First-principles data

A surface Mo atom (bonded to O and 10 Mo, and to C of the adsorbate; 1.0 Å below the adsorbate-free surface's top heavy atom) beside intact adsorbed W(CO)6 on Mo(110) with half a monolayer of O adsorbed at three-fold hollows in a (2×1) pattern (adsorbate coverage of 0.89 per nm²) was studied in PBEsol ΔSCF on r²SCAN+rVV10 geometries (remark: its lab check passed, but had no case like this; at best metastable, as a reacted form is lower), where its core-level Mo 3d5/2 binding energy (from the Fermi level, calibrated to one measured line) equals 227.96 eV and its core-level Mo 3d5/2 binding-energy shift (relative to the substrate's own line) equals 0.06 eV.